formula, system, functional, remark, result
α-cristobalite SiO2(101) with 4.9 single silanols per nm², "reaction O-H* + Ni(acac)2 → O-Ni(acac)* + Hacac (first ligand exchange), 1.63 nm² cell", RPBE//r2SCAN+rVV10, r2SCAN+rVV10 missed its lab check on barriers; a spin crossing wasn't calculated; its electronic state is in doubt, "activation energy from the adsorbed state 1.12 eV; transition state energy with respect to the isolated reactants 1.30 eV; E_a,rev (from adsorbed products) 0.20 eV"
Si(100)-(2×1):H with one H per dimer atom, "reaction BuPO3H2 → O2P(OH)Bu* + H* (by O-H scission, opening one of the surface's Si-Si bonds; BuPO3H2 = butylphosphonic acid), 1.18 nm² supercell", HSE06-D3(BJ)//r2SCAN+rVV10, r2SCAN+rVV10 missed its lab check on barriers; a lower path may exist, activation barrier from the adsorbed state 1.06 eV; TS energy relative to separated reactants 0.26 eV